stibnite Sb2S3, tungsten atom occupying an antimony lattice site (W_{Sb}), at the 4c position, 5 × S at ⟨d⟩ = 2.70 Å, Δμ = 0 for every species exchanged, relative to its elemental phase / DFT-HSE06 (remark: a hybrid suits this metal reservoir poorly; not checked against measurements) / formation energy at the VBM for charge state -2: 3.58 eV
InAl3P4 (space group P-43m), platinum atom occupying an indium lattice site (Pt_{In}), alloy with ordered site occupancies, growth conditions best suited to forming the defect, μ_Pt − μ_Pt(elemental) = -1.34 eV, μ_In − μ_In(elemental) = -0.24 eV / r2SCAN with HSE06 band edges (remark: the defect may not keep this charge in a larger cell; not checked against measurements) / formation energy at the VBM for charge state +3: 2.44 eV
MgAl2O4 spinel, calcium atom occupying an aluminum lattice site (Ca_{Al}), under the most favourable growth conditions for the dopant, Δμ_Ca = -5.35 eV and Δμ_Al = -6.77 eV relative to the elemental phases / r2SCAN with HSE06 band edges (remark: not converged with the cell's size; not checked against measurements) / formation energy at the VBM for charge state -1: 4.78 eV / defect formation energy at mid-gap: 1.19 eV
monoclinic As2Se3, oxygen interstitial (O_{i}), using elemental reference phases for the atomic chemical potentials / DFT-HSE06 (remark: a lower state may be missing; the guest may have taken a host atom's site; not checked against measurements) / formation energy at the VBM for charge state +2: -1.18 eV
cubic ZnS, silicon interstitial (Si_{i}), under the most favourable growth conditions for the dopant, Δμ_Si = 0 eV relative to the elemental phase / r2SCAN with HSE06 band edges (remark: a lower state may be missing; not checked against measurements) / formation energy at the VBM for charge state +1: 2.96 eV / formation energy at the VBM for charge state 0: 4.76 eV / formation energy at the VBM for charge state -1: 7.63 eV
rutile GeO2, bismuth atom occupying a germanium lattice site (Bi_{Ge}), under the most favourable growth conditions for the dopant, Δμ_Bi = -1.87 eV and Δμ_Ge = -3.25 eV relative to the elemental phases / r2SCAN with HSE06 band edges (remark: not checked against measurements) / formation energy at the VBM for charge state +1: 0.88 eV / formation energy at the VBM for charge state 0: 3.62 eV / formation energy at the VBM for charge state -1: 6.71 eV / defect formation energy at mid-gap: 2.75 eV
cristobalite-like GeSe2 (space group I-42d), copper atom occupying a germanium lattice site (Cu_{Ge}), under the most favourable growth conditions for the dopant, Δμ_Cu = -0.5 eV and Δμ_Ge = -0.9 eV relative to the elemental phases / r2SCAN+rVV10 with HSE06 band edges (remark: not checked against measurements) / formation energy at the VBM for charge state +3: 1.64 eV / formation energy at the VBM for charge state +2: 1.31 eV / formation energy at the VBM for charge state +1: 1.56 eV / formation energy at the VBM for charge state 0: 1.81 eV / formation energy at the VBM for charge state -1: 2.59 eV / formation energy at the VBM for charge state -2: 3.88 eV
cubic Dy2O3, boron atom occupying an oxygen lattice site (B_{O}), at chemical potentials of 0 eV (B) and 0 eV (O) with respect to the elemental reference phases / r2SCAN with HSE06 band edges (remark: the guest's 4f shell is frozen; not checked against measurements) / formation energy at the VBM for charge state +2: 0.95 eV